Within harmonic transition-state theory on RPBE//rev-vdW-DF2, the reaction Si3H8* → SiH3SiH2* + SiH3* on Si-terminated tetragonal MoSi2(112) (remark: the reactant is unbound in this method, so this means little) is found to have a log₁₀ of the forward rate constant kf (s⁻¹) at 200 °C of 4.2, a log₁₀ of the forward rate constant kf (s⁻¹) at 300 °C of 5.5 and a log₁₀ of the forward rate constant kf (s⁻¹) at 400 °C of 6.5.
bromine transfer from adsorbed Ta(NH3)Br4 to the N-terminated ε-TaN(10-11) surface to form adsorbed Ta(NH3)Br3 was studied in harmonic transition-state theory on r2SCAN+rVV10//rev-vdW-DF2 (remark: the same calculation in rev-vdW-DF2 missed its lab check on barriers), where its log₁₀ of the forward rate constant kf (s⁻¹) at 200 °C equals 12.2, its log₁₀ of the forward rate constant kf (s⁻¹) at 300 °C equals 12.2, its log₁₀ of the forward rate constant kf (s⁻¹) at 400 °C equals 12.2 and its log10(k_rev/s⁻¹) at 300 °C, per site at unit coverages equals -0.1.
CHCHCCH* → CHCHC* + CH* on Al-terminated θ-CuAl2(001) was studied in harmonic transition-state theory on RPBE//rev-vdW-DF2, where its log₁₀ of the forward rate constant kf (s⁻¹) at 200 °C equals -1.5, its log₁₀ of the forward rate constant kf (s⁻¹) at 300 °C equals 1.0, its log₁₀ of the forward rate constant kf (s⁻¹) at 400 °C equals 2.7 and its log10(k_rev/s⁻¹) at 300 °C, per site at unit coverages equals -3.2.
Within harmonic transition-state theory on rev-vdW-DF2, the reaction Rh(acac)(CO)2* → Rh(CO)2* + acac* on Rh(111) precovered with 23.5 B per nm² (1.57 nm² cell, acac: acetylacetonate) (remark: this method missed its lab check on clean surfaces' barriers; the surface itself rearranges; the layer has a lower arrangement that the search missed; the saddle has no imaginary mode on a rigid slab; the search may have missed a lower arrangement of the layer; may be too fast, as any rise to the separated fragments isn't counted) is found to have a log₁₀ of the forward rate constant kf (s⁻¹) at 200 °C of -9.6, a log₁₀ of the forward rate constant kf (s⁻¹) at 300 °C of -5.7 and a log₁₀ of the forward rate constant kf (s⁻¹) at 400 °C of -2.9.
Within harmonic transition-state theory on RPBE//rev-vdW-DF2, the reaction C6H6* → cyclo[CCHCHCHCHCH]* + H* on Ru(10-11) is found to have a log₁₀ of the forward rate constant kf (s⁻¹) at 200 °C of 8.0, a log₁₀ of the forward rate constant kf (s⁻¹) at 300 °C of 8.9, a log₁₀ of the forward rate constant kf (s⁻¹) at 400 °C of 9.5, a log10(k_rev/s⁻¹) at 300 °C, per site at unit coverages of 7.6 and a reactive sticking coefficient at 300 °C (log10) of -0.9.
the reaction CHC* → CH* + C* on Ir(111) was studied in harmonic transition-state theory on r2SCAN+rVV10//rev-vdW-DF2 (remark: the same calculation in rev-vdW-DF2 missed its lab check on barriers), where its log₁₀ of the forward rate constant kf (s⁻¹) at 200 °C equals 5.1, its log₁₀ of the forward rate constant kf (s⁻¹) at 300 °C equals 6.4, its log₁₀ of the forward rate constant kf (s⁻¹) at 400 °C equals 7.3 and its log10(k_rev/s⁻¹) at 300 °C, per site at unit coverages equals -0.4.
the surface step AlH3(N(CH3)3)* → AlH2(N(CH3)3)* + H* on the Al/Co-terminated CoAl(110) surface was studied in harmonic transition-state theory on optB88-vdW//rev-vdW-DF2 (remark: the same calculation in rev-vdW-DF2 missed its lab check on barriers; it probably has a faster way to split), where its log₁₀ of the forward rate constant kf (s⁻¹) at 200 °C equals 12.9, its log₁₀ of the forward rate constant kf (s⁻¹) at 300 °C equals 12.9, its log₁₀ of the forward rate constant kf (s⁻¹) at 400 °C equals 13.0, its log10(k_rev/s⁻¹) at 300 °C, per site at unit coverages equals 12.0 and its reactive sticking coefficient at 300 °C (log10) equals 0.0.
Within harmonic transition-state theory on rev-vdW-DF2, the reaction AlCpCl* → Al(Cp)* + Cl* on Al-terminated γ-TiAl(110) (remark: this method missed its lab check on barriers) is found to have a log₁₀ of the forward rate constant kf (s⁻¹) at 200 °C of 10.0, a log₁₀ of the forward rate constant kf (s⁻¹) at 300 °C of 10.5, a log₁₀ of the forward rate constant kf (s⁻¹) at 400 °C of 10.8 and a log10(k_rev/s⁻¹) at 300 °C, per site at unit coverages of 12.3.
Within harmonic transition-state theory on optB88-vdW//rev-vdW-DF2, CH3N(CH)CHCHNCH3* → CH3NCHCH* + CH3NCH* on Co/Si-terminated CoSi(100) (remark: the same calculation in rev-vdW-DF2 missed its lab check on barriers) is found to have a log₁₀ of the forward rate constant kf (s⁻¹) at 200 °C of 0.8, a log₁₀ of the forward rate constant kf (s⁻¹) at 300 °C of 2.9, a log₁₀ of the forward rate constant kf (s⁻¹) at 400 °C of 4.4 and a log10(k_rev/s⁻¹) at 300 °C, per site at unit coverages of -0.7.
Within harmonic transition-state theory on RPBE//rev-vdW-DF2, the formation of cyclo[CH(Si)CHCHCHCH]* and Cl* from cyclo[CH(SiCl)CHCHCHCH]* on the Si termination of PtSi(011) (lattice constants b < a < c) (remark: only an estimate, as no saddle converged) is found to have a log₁₀ of the forward rate constant kf (s⁻¹) at 200 °C of 7.5, a log₁₀ of the forward rate constant kf (s⁻¹) at 300 °C of 8.4, a log₁₀ of the forward rate constant kf (s⁻¹) at 400 °C of 9.0 and a log10(k_rev/s⁻¹) at 300 °C, per site at unit coverages of 5.3.
the reaction CHCHCHC* → CCHCHC* + H* on Si-terminated C54-TiSi2(111) was studied in harmonic transition-state theory on rev-vdW-DF2 (remark: this method missed its lab check on barriers; the surface itself rearranges), where its log₁₀ of the forward rate constant kf (s⁻¹) at 200 °C equals 3.5, its log₁₀ of the forward rate constant kf (s⁻¹) at 300 °C equals 5.3, its log₁₀ of the forward rate constant kf (s⁻¹) at 400 °C equals 6.6 and its log10(k_rev/s⁻¹) at 300 °C, per site at unit coverages equals 6.8.
Within harmonic transition-state theory on RPBE//rev-vdW-DF2, the reaction CCCHCC* → CHCC* + C2* on Al/Rh-terminated RhAl(110) is found to have a log₁₀ of the forward rate constant kf (s⁻¹) at 200 °C of -8.3, a log₁₀ of the forward rate constant kf (s⁻¹) at 300 °C of -4.6, a log₁₀ of the forward rate constant kf (s⁻¹) at 400 °C of -2.1 and a log10(k_rev/s⁻¹) at 300 °C, per site at unit coverages of 3.3.
Within harmonic transition-state theory on optB88-vdW//rev-vdW-DF2, the reaction SiF4* → SiF3* + F* on Mo(110) (remark: the same calculation in rev-vdW-DF2 missed its lab check on barriers; the saddle is mainly another motion than the bond's breaking) is found to have a log₁₀ of the forward rate constant kf (s⁻¹) at 200 °C of 10.1, a log₁₀ of the forward rate constant kf (s⁻¹) at 300 °C of 10.4, a log₁₀ of the forward rate constant kf (s⁻¹) at 400 °C of 10.7, a log10(k_rev/s⁻¹) at 300 °C, per site at unit coverages of 2.8 and a reactive sticking coefficient at 300 °C (log10) of -2.0.
the reaction SiCl2* → SiCl* + Cl* on Si-terminated ZrSi2(021) (axes c < a < b) was studied in harmonic transition-state theory on r2SCAN+rVV10//rev-vdW-DF2 (remark: the same calculation in rev-vdW-DF2 missed its lab check on barriers; the saddle is mainly another motion than the bond's breaking), where its log₁₀ of the forward rate constant kf (s⁻¹) at 200 °C equals 8.7, its log₁₀ of the forward rate constant kf (s⁻¹) at 300 °C equals 9.3, its log₁₀ of the forward rate constant kf (s⁻¹) at 400 °C equals 9.8, its log10(k_rev/s⁻¹) at 300 °C, per site at unit coverages equals 1.7 and its reactive sticking coefficient at 300 °C (log10) equals 0.0.
Within harmonic transition-state theory on rev-vdW-DF2, dissociation of adsorbed SiN(CH3)2 into adsorbed N(CH3)2 and an adsorbed Si atom on Si-terminated CoSi2(111) (remark: this method missed its lab check on barriers; the saddle has no imaginary mode on a rigid slab) is found to have a log₁₀ of the forward rate constant kf (s⁻¹) at 200 °C of 8.1, a log₁₀ of the forward rate constant kf (s⁻¹) at 300 °C of 8.9, a log₁₀ of the forward rate constant kf (s⁻¹) at 400 °C of 9.4 and a log10(k_rev/s⁻¹) at 300 °C, per site at unit coverages of 10.4.
Within harmonic transition-state theory on optB88-vdW//rev-vdW-DF2, the reaction Mo((CH3)3CN)* → Mo* + (CH3)3CN* on Mo/N-terminated β-Mo2N(001) (remark: the same calculation in rev-vdW-DF2 missed its lab check on barriers; the program warned about an electronic state; the barrier may be too low, as DFT didn't follow the whole path) is found to have a log₁₀ of the forward rate constant kf (s⁻¹) at 200 °C of 2.4, a log₁₀ of the forward rate constant kf (s⁻¹) at 300 °C of 4.3 and a log₁₀ of the forward rate constant kf (s⁻¹) at 400 °C of 5.6.
Within harmonic transition-state theory on optB88-vdW//rev-vdW-DF2, HCl* + O* → OH* + Cl* on Mo3Si (110), Si-terminated surface (remark: the same calculation in rev-vdW-DF2 missed its lab check on barriers; no saddle was found on the path) is found to have a log10 of the forward rate coefficient in s⁻¹ per surface site at 200 °C, for unit coverages of the reactants of 13.0, a log10 of the forward rate coefficient in s⁻¹ per surface site at 300 °C, for unit coverages of the reactants of 13.1, a log10 of the forward rate coefficient in s⁻¹ per surface site at 400 °C, for unit coverages of the reactants of 13.1 and a log10(k_rev/s⁻¹) at 300 °C, per site at unit coverages of 6.1.
Within harmonic transition-state theory on r2SCAN+rVV10//rev-vdW-DF2, the surface reaction cyclo[CH(SiI)CHCHCHCH](ads) → cyclo[CH(Si)CHCHCHCH](ads) + I(ads) on MnP-type RhSi(011) (Si termination, b < a < c setting) (remark: the same calculation in rev-vdW-DF2 missed its lab check on barriers; the saddle has no imaginary mode on a rigid slab) is found to have a log₁₀ of the forward rate constant kf (s⁻¹) at 200 °C of 7.3, a log₁₀ of the forward rate constant kf (s⁻¹) at 300 °C of 8.2, a log₁₀ of the forward rate constant kf (s⁻¹) at 400 °C of 8.8 and a log10(k_rev/s⁻¹) at 300 °C, per site at unit coverages of 11.6.
the surface reaction CHCO_ads → CHC_ads + O_ads on single-crystal Cu(111) was studied in harmonic transition-state theory on r2SCAN+rVV10//rev-vdW-DF2 (remark: the same calculation in rev-vdW-DF2 missed its lab check on barriers), where its log₁₀ of the forward rate constant kf (s⁻¹) at 200 °C equals -10.9, its log₁₀ of the forward rate constant kf (s⁻¹) at 300 °C equals -6.9, its log₁₀ of the forward rate constant kf (s⁻¹) at 400 °C equals -4.1 and its log10(k_rev/s⁻¹) at 300 °C, per site at unit coverages equals -0.8.
the dissociation of SiCl2OC(CH3)(CHC(CH3)(O))* into SiClOC(CH3)(CHC(CH3)(O))* and Cl* on Ru/Si-terminated RuSi(110) (CsCl structure) was studied in harmonic transition-state theory on r2SCAN+rVV10//rev-vdW-DF2 (remark: the same calculation in rev-vdW-DF2 missed its lab check on barriers; the saddle has no imaginary mode on a rigid slab), where its log₁₀ of the forward rate constant kf (s⁻¹) at 200 °C equals 5.3, its log₁₀ of the forward rate constant kf (s⁻¹) at 300 °C equals 6.6, its log₁₀ of the forward rate constant kf (s⁻¹) at 400 °C equals 7.6 and its log10(k_rev/s⁻¹) at 300 °C, per site at unit coverages equals 12.4.
Within harmonic transition-state theory on r2SCAN+rVV10//rev-vdW-DF2, the reaction TaBr* → Ta* + Br* on Si-terminated TaSi2(10-12) (remark: the same calculation in rev-vdW-DF2 missed its lab check on barriers) is found to have a log₁₀ of the forward rate constant kf (s⁻¹) at 200 °C of -3.9, a log₁₀ of the forward rate constant kf (s⁻¹) at 300 °C of -1.1, a log₁₀ of the forward rate constant kf (s⁻¹) at 400 °C of 0.9 and a log10(k_rev/s⁻¹) at 300 °C, per site at unit coverages of 10.1.
the NiSi(111) surface reaction SiIN(C(CH3)(NCH(CH3)2))(CH(CH3)2) → SiN(C(CH3)(NCH(CH3)2))(CH(CH3)2) + I (Ni/Si termination, all species adsorbed) was studied in harmonic transition-state theory on optB88-vdW//rev-vdW-DF2 (remark: the same calculation in rev-vdW-DF2 missed its lab check on barriers; the surface itself rearranges; the saddle has no imaginary mode on a rigid slab), where its log₁₀ of the forward rate constant kf (s⁻¹) at 200 °C equals 12.0, its log₁₀ of the forward rate constant kf (s⁻¹) at 300 °C equals 12.3 and its log₁₀ of the forward rate constant kf (s⁻¹) at 400 °C equals 12.4.
the reaction Ni(EtCp)* → Ni(cyclo[C(CHCH3)CHCHCHCH])* + H* on Si-terminated NiSi2(111) was studied in harmonic transition-state theory on r2SCAN+rVV10//rev-vdW-DF2 (remark: the same calculation in rev-vdW-DF2 missed its lab check on barriers), where its log₁₀ of the forward rate constant kf (s⁻¹) at 200 °C equals 4.4, its log₁₀ of the forward rate constant kf (s⁻¹) at 300 °C equals 6.0 and its log₁₀ of the forward rate constant kf (s⁻¹) at 400 °C equals 7.2.
COH* → OH* + C* on Ni(111) was studied in harmonic transition-state theory on rev-vdW-DF2 (remark: this method missed its lab check on barriers), where its log₁₀ of the forward rate constant kf (s⁻¹) at 200 °C equals -6.2, its log₁₀ of the forward rate constant kf (s⁻¹) at 300 °C equals -2.9, its log₁₀ of the forward rate constant kf (s⁻¹) at 400 °C equals -0.6 and its log10(k_rev/s⁻¹) at 300 °C, per site at unit coverages equals 1.2.
Within harmonic transition-state theory on optB88-vdW//rev-vdW-DF2, the reaction AlClI* → AlI* + Cl* on Al/Sc-terminated Al3Sc(111) (remark: the same calculation in rev-vdW-DF2 missed its lab check on barriers) is found to have a log₁₀ of the forward rate constant kf (s⁻¹) at 200 °C of 10.2, a log₁₀ of the forward rate constant kf (s⁻¹) at 300 °C of 10.6, a log₁₀ of the forward rate constant kf (s⁻¹) at 400 °C of 10.9 and a log10(k_rev/s⁻¹) at 300 °C, per site at unit coverages of 10.5.
the reaction Ir(acac)(CO)2* → Ir(CO)2* + acac* on Si-terminated IrSi(011) (axes b < a < c) (acac: acetylacetonate) was studied in harmonic transition-state theory on rev-vdW-DF2 (remark: this method missed its lab check on barriers), where its log₁₀ of the forward rate constant kf (s⁻¹) at 200 °C equals 12.2, its log₁₀ of the forward rate constant kf (s⁻¹) at 300 °C equals 12.5, its log₁₀ of the forward rate constant kf (s⁻¹) at 400 °C equals 12.7, its log10(k_rev/s⁻¹) at 300 °C, per site at unit coverages equals 1.8 and its reactive sticking coefficient at 300 °C (log10) equals 0.0.
Within harmonic transition-state theory on RPBE//rev-vdW-DF2, *CH3NH2 → *CH3NH + *H on the N/Ti-terminated TiN(100) facet is found to have a log₁₀ of the forward rate constant kf (s⁻¹) at 200 °C of 2.6, a log₁₀ of the forward rate constant kf (s⁻¹) at 300 °C of 4.4, a log₁₀ of the forward rate constant kf (s⁻¹) at 400 °C of 5.7, a log10(k_rev/s⁻¹) at 300 °C, per site at unit coverages of 7.9 and a reactive sticking coefficient at 300 °C (log10) of -9.7.
Within harmonic transition-state theory on r2SCAN+rVV10//rev-vdW-DF2, *CH3CH → *CH3C + *H on t-WSi2(112) (tetragonal phase, Si-terminated) (remark: the same calculation in rev-vdW-DF2 missed its lab check on barriers; the surface itself rearranges) is found to have a log₁₀ of the forward rate constant kf (s⁻¹) at 200 °C of 5.2, a log₁₀ of the forward rate constant kf (s⁻¹) at 300 °C of 6.6 and a log₁₀ of the forward rate constant kf (s⁻¹) at 400 °C of 7.6.
Within harmonic transition-state theory on rev-vdW-DF2, the bond scission of adsorbed Ru(CO)4 that gives Ru(CO)3* and CO* on the Al-terminated (100) surface of RuAl (remark: this method missed its lab check on barriers; it probably has a faster way to split) is found to have a log₁₀ of the forward rate constant kf (s⁻¹) at 200 °C of 12.2, a log₁₀ of the forward rate constant kf (s⁻¹) at 300 °C of 12.2, a log₁₀ of the forward rate constant kf (s⁻¹) at 400 °C of 12.3, a log10(k_rev/s⁻¹) at 300 °C, per site at unit coverages of 5.9 and a reactive sticking coefficient at 300 °C (log10) of 0.0.